First-principles data

Crystal & Symmetry & Theory & Volume [Å^3/atom] \\
\hline
Zr3Ti3Ge2P & P-62m & r2SCAN meta-GGA & 17.5 \\
Ta$_6$Nb & C2/m & GGA-PBEsol & 17.6 \\
Ba$_2$MgO$_3$ & C2/c & r2SCAN+D3(BJ) & 17.5 \\
Sb$_3$AsSe$_6$ & P2$_1$/m & PET-OMat-S+D3(BJ) (machine-learned potential) & 26.7 \\